Calculated properties

According to r2SCAN+rVV10, an isolated slab with 6 metal-atom layers built from bulk P21/c ZrO2 in the (-111) orientation (adsorbate-free, 1 Be substituted for Zr and 1 O removed per 44 Å² cell, Be at the film center) (remark: not checked against measurements) has an avg. effective CN of Be of 3.0, an average nearest-neighbor bond length of Be of 1.563 Å, an avg. Be partial charge (Bader) of 1.73 e, a minimum distance r_min from Be to the O vacancy site of 2.71 Å and a mean per-bond change in bond vector at large distances from the dopants of 0.02 Å.